First-principles data

Q: What does r2SCAN+rVV10 give for a neutral missing Al atom in Co<sub>2</sub>AlGe (P4/mmm, no. 123) (relative to the pure elements, supercell of 32 atoms)?
A: The E<sub>f</sub> is 1.74 eV.

Task: estimate the r2SCAN result for a neutral Ti vacancy (next to 7 Co and 7 Ti) in Ti4Co3 (R-3) (28-atom cell, Ti-rich) (remark: doubtful).
Answer: E<sub>f</sub> 0.25 eV